Calculated properties

At the DFT-PBEsol level, a N-on-O substitution (3-fold site) in rhombohedral NiBaSe₂O₈ (R-3) (1/32 substitution) shows a calculated E_gap (HOMO-LUMO) of 0.337 eV.

According to MS0, N substituting for O (site 5 of 5) in Cs2Bi2O5 (P1) (20% N) has a calculated E_gap (HOMO-LUMO) of 0.000 eV.